DFT results

tetragonal Y₂Pd₂Bi (P4/mbm) by DFT (r2SCAN) -> mean Y Bader volume 15.7 Å3, mean Pd Bader volume 24.9 Å3, mean Bi Bader volume 32.3 Å3
cubic Ba₂CmReO₆ (Fm-3m) by DFT (r2SCAN) -> principal component of the electric field gradient at the barium site 0.00 ×10²¹ V/m², V_zz at the Cm site 0.00 ×10²¹ V/m², principal component of the electric field gradient at the rhenium site 0.00 ×10²¹ V/m², principal component of the electric field gradient at the oxygen site 2.00 ×10²¹ V/m², asymmetry parameter η of the O EFG tensor 0.00, O quadrupolar coupling magnitude 1.24 MHz
triclinic C₃H₅F₅N₂Ti (P-1) by r²SCAN+rVV10 -> mean Ti Bader volume 6.5 Å3, mean C Bader volume 9.9 Å3, mean N Bader volume 13.7 Å3, mean H Bader volume 4.0 Å3, mean F Bader volume 15.5 Å3
cubic ScTiIrCu (F-43m) by DFT (r2SCAN) -> wavelength at the reflectance minimum 460 nm, reflectance at the dip minimum 31 %
orthorhombic AuZn₄Ga (Imma) by DFT (r2SCAN) -> mean Bader charge on gold atoms -0.80 e, mean Bader charge on zinc atoms 0.23 e, mean Bader charge on gallium atoms -0.14 e
trigonal TlNpNbO₆ (P-31c) by r²SCAN shifted to the HSE06 gap -> long-wavelength refractive index 2.14, clamped-ion dielectric permittivity ε(∞) 4.60, refractive index at 589 nm 2.24, zero-frequency electronic birefringence Δn(0) 0.210, Δn(589 nm) 0.241, Abbe coefficient 15
orthorhombic Y₃Ga₅Al₆ (Pmmn) by DFT (r2SCAN) -> Y 4d projected DOS at the Fermi level (states/eV per Y atom) 0.28, Ga 4s projected DOS at the Fermi level (states/eV per Ga atom) 0.044, Ga 4p projected DOS at the Fermi level (states/eV per Ga atom) 0.16, Al 3p projected DOS at the Fermi level (states/eV per Al atom) 0.089
tetragonal Sr₄Cu₂Mn₃O₈Se₂ (I4/mmm) by hybrid DFT (HSE06) -> theoretical VBM–CBM gap 0.00 eV
La2NiPd3Sb4 (P-4m2) by DFT (r2SCAN) -> absorption cross section per unit volume of a small sphere in water from 400 to 700 nm 18 μm²/μm³, absorption cross section per unit volume of a small sphere in water from 700 to 1350 nm 7.5 μm²/μm³
trigonal CaScPuO₆ (P-31c) by DFT (r2SCAN) -> conduction-band density-of-states effective mass 13 m0, N_c at room temperature 1.1e+21 per cm³, E(next same-spin CB) − E(lowest CB) 0.00 eV, separation between E_c↑ and E_c↓ 0.15 eV, effective mass of holes 3.9 m0, m_h* (DOS) 2.6 m0
orthorhombic ordered Sr₀.₅Ca₀.₅Sn (Pmc2₁) by DFT (r2SCAN) -> average imaginary part of the interband relative permittivity (800–2500 nm) 7.9
BaIrZnIn2 (P4/mmm) by DFT (r2SCAN) -> mean Ba Bader volume 29.9 Å3, mean Ir Bader volume 26.6 Å3, mean Zn Bader volume 21.1 Å3, mean In Bader volume 27.3 Å3
rhombohedral TiRuF₆ (R-3) by r²SCAN+U -> electron effective mass m* 2.40 m0
CsLiMnTe2 (I-4m2) by r²SCAN+rVV10 -> effective hole mass parallel to the ab plane 1.3 m0, effective hole mass along the crystallographic c axis 0.52 m0
pyrochlore-type PbTcO₃ by DFT (r2SCAN) -> density of states at the Fermi level with spin-orbit coupling 0.22 per eV per atom
C16 Zr₂Ni by DFT (r2SCAN) -> plasma frequency 3.07 eV, rms Fermi velocity ⟨v_F²⟩^(1/2) 2.61 ×10⁵ m/s, λ × ρ_0 15.2 ×10⁻¹⁶ Ω m², minimum plasma frequency 2.65 eV, plasma frequency along the direction where it is highest 3.25 eV, ρλ along the most favorable axis 14.2 ×10⁻¹⁶ Ω m²